Computed values

DFT (PBEsol) predicts that CaCuAuSiSe4 in C2 has an average nearest-neighbor distance around Au (CN = 2) of 2.472 angstrom and an average nearest-neighbor distance around Cu (CN = 2) of 2.353 angstrom.